First-principles data

hydroxylated m-ZrO2(-111) slab carrying 4.5 bridging OH per nm², dicarbonyl(methylcyclopentadienyl)(nitrosyl)molybdenum adsorbed, surface cell area 1.33 nm², p = 10 Pa by transition-state theory on optB88-vdW//r2SCAN+rVV10 (remark: not checked against measurements) → log10 of the equilibrium fractional coverage by the intact molecule, ignoring reactions (250 °C) -5.5
AlRh [No. 221], F_i defect, most favorable position, F 2-fold coordinated by Al by r²SCAN → vibrational energy ħω of F in the fixed host (lowest of three modes) 34 meV, vibrational energy ħω of F in the fixed host (middle of three modes) 34 meV, vibrational energy ħω of F in the fixed host (highest of three modes) 67 meV
polar Pca2₁ ZrO2 with cation-site fractions of 6.25% Sc and 3.12% Mo, zero stress, single Zr29Sc2MoO64 SQS, single domain, axis 1 ∥ long axis, axis 3 ∥ P (fluorite reference) by HSE06 (remark: not checked against measurements) → piezoelectric constant e33 -1.64 C/m², piezoelectric constant e31 -2.54 C/m², piezoelectric constant e32 -2.01 C/m², piezoelectric constant e15 -0.42 C/m², piezoelectric constant e24 0.50 C/m²
gaseous Ir(acac)2, name: bis(acetylacetonato)iridium by ωB97X-D3(BJ) → Ir-O distance (center to ligand) 1.984 Å, smallest O-Ir-O angle 87 degrees, largest O-Ir-O angle 180 degrees
N on O's site in amorphous In-Zn oxide (In:Zn = 1:5), at an O site originally bonded to Zn at 2.08 Å, Zn at 2.08 Å, In at 2.20 Å, In at 2.31 Å, Fermi level at the conduction band minimum, against ½N2 and ½O2 by HISS (remark: a learned potential made the glass; not checked against measurements, and a related check on crystals missed; one site in one model) → formation energy (charge +1) 5.88 eV, formation energy (charge -1) 3.71 eV
Si solute at the fcc Cu Σ3 (112)[1-10] STGB, solute coverage 1.6 atoms/nm² by PBEsol (remark: the same calculation in r2SCAN missed its lab check) → segregation energy from its most stable site in bulk Cu (negative if bound) (most stable site) -0.15 eV
the Σ33 (225)[1-10] symmetric tilt grain boundary in fcc Au by RPBE (remark: not checked against measurements; a lower structure may exist; the work of separation may be too high; may not be converged; may depend on the cell's size) → work of separation 1.01 J/m²
the aqueous reaction CH3C(O)OOH + GeHF3 → CH3COOH + GeF3(OH), undissociated molecules at 1 mol/L in pure water, no explicit solvent by r2SCAN-D4/SMD//B3LYP-D4 (remark: checked against only a few measurements) → Gibbs energy of reaction at 25 °C -344.0 kJ/mol
Sn-doped polar orthorhombic (Pca2_1) ZrO2 with Sn on 6.25% of the cation sites and uncompensated vacancies on 3.12% of the O sites, stress-free, one Zr30Sn2O62 SQS, homogeneous ferroelectric reversal along the tetragonal-mediated path by r2SCAN+rVV10 (remark: not checked against measurements; the tetragonal structure is distorted; the reversed state isn't stable) → barrier to reach the tetragonal phase 22.9 meV per formula unit
hydrogenated a-SiCN containing 39 atom % H (Si36N22C28H54 supercell), reaction Si-H + CH3OH → Si-OCH3 + H2 of one molecule with one Si-H bond, attack at Si bearing 1 H, 2 N and 1 C, leaving H attached to 1 Si, at one 1.49 Å bond selected for a low-energy TS by r2SCAN on r2SCAN+rVV10 geometries (remark: the same calculation in r2SCAN+rVV10 missed its lab check on reaction energies; the glass is a bond-switching model) → reaction energy (from the free gas and the empty glass, with the by-product removed to the gas, negative if favourable) -0.85 eV
bare GaN(11-20) surface, reaction Si (adatom) + Ga (top layer) → Si (top layer) + Ga (adatom) (an adatom's exchange into the top layer), periodic surface cell, 1.14 nm² by transition-state theory on rev-vdW-DF2//r2SCAN+rVV10 (remark: not checked against measurements; its electronic state is in doubt) → log10 of the rate constant of crossing the barrier in s⁻¹ (700 °C) 8.4, log10 of the rate constant of crossing the barrier in s⁻¹ (900 °C) 9.2, log10 of the rate constant of crossing the barrier in s⁻¹ (1100 °C) 9.7
Si dangling bond with three Si back-bonds in the near-interface region of Si(001) covered by HfO2, 0.7 Å into the Si from interface 2, the lower (001) face of Si against HfO2, total charge 0, reaction: Si• + HCl → Si-Cl + H by r²SCAN (remark: one path at one site in one model; the released atom ends up bonded, not free; the products have a lower arrangement; only H's modes are counted; not checked against measurements) → zero-point correction to the forward barrier (with hydrogen) -0.075 eV, zero-point correction to the forward barrier (with deuterium) -0.053 eV, zero-point correction to the reverse barrier (with hydrogen) -0.103 eV, zero-point correction to the reverse barrier (with deuterium) -0.073 eV, zero-point correction to the reaction energy (with hydrogen) 0.027 eV, zero-point correction to the reaction energy (with deuterium) 0.019 eV
gas-phase dissociation HfCl3(dmp) → HfCl3 + dmp, dmp: 3-dimethylaminopropyl by r2SCAN-D4//ωB97X-D3(BJ) (remark: not checked against measurements) → bond dissociation energy at 0 K 3.88 eV
polar orthorhombic (Pca21) Hf0.5Zr0.5O2 with Y on 6.25% of the cation sites, Ge on 3.12% of the cation sites and compensating vacancies on 1.56% of the O sites, stress-free, one quasi-random Zr15Hf14Y2GeO63 cell by r2SCAN+rVV10 (remark: not checked against measurements) → Hill bulk modulus 202 GPa, Hill shear modulus 95 GPa
alpha-quartz SiO2 [No. 154], Zr_Si defect by r²SCAN → distance from the Zr atom to its nearest neighbour, O (charge +1) 1.90 Å, displacement of the Zr atom from the lattice site (charge +1) 1.24 Å, distance from the Zr atom to its nearest neighbour, O (charge 0) 1.95 Å, displacement of the Zr atom from the lattice site (charge 0) 0.20 Å, distance from the Zr atom to its nearest neighbour, O (charge -2) 1.94 Å, displacement of the Zr atom from the lattice site (charge -2) 0.55 Å
gas-phase dissociation Se(NH2)(NEtMe)⁺ → Se(NEtMe)⁺ + NH2 by ωB97M-V//ωB97X-D3(BJ) (remark: not checked against measurements; the ion is at best metastable) → dissociation energy at 0 K 2.51 eV